Simulation summary

Within r²SCAN+SOC, a film, in (0001) orientation, of AuPt$_2$ (approximately 14 Å thick, {111} in cubic notation, with nickel replacing the outermost platinum) is found to have a net moment of 0.3 μB/atom.
ordered Sn$_{0.25}$Ge$_{0.75}$Te (space group R3m, No. 160) was studied in PBE0, where its computed widest gap near the Fermi level equals 0.860 eV and its computed gap between filled and empty levels equals 0.860 eV.
a (11-20)-oriented BiRhBaO$_6$ surface (space group P312, No. 149) (10.8 Å thin film) was studied in PBEsol+DMFT, where its computed band gap equals 0.0 eV.
Within hybrid DFT (HSE06), ScCo4Al8 (space group I4/mmm) is found to have a density of states within about 0.4 eV of the Fermi level of 0.383 states/eV per atom.
Within MS1, AuRu$_2$Y$_5$ (space group Fmmm, No. 69) is found to have a density of states within about 0.4 eV of the Fermi level of 0.765 states/eV per atom.
NbTiSi (space group P31m, No. 157) was studied in optB88-vdW, where its density of states within about 0.4 eV of the Fermi level equals 0.799 states/eV per atom.
Within DFT-PBEsol, a (110)-oriented ordered Sr$_{2.5}$Ca$_{0.5}$Zn$_2$ surface (space group P4/mmm, No. 123) (5.4 Å thin film) is found to have a work function of 2.7 eV.
A neutral Ni monovacancy (V$_{Ni}$) (14-fold site) in Al$_5$Ni$_3$Pt$_2$ (space group P4/mmm, No. 123) (40-atom simulation cell) was studied in DFT (r2SCAN), where its mean outward shift of the defect site's first shell of neighbours equals -0.025 Å and its largest shift of a host atom equals 0.084 Å.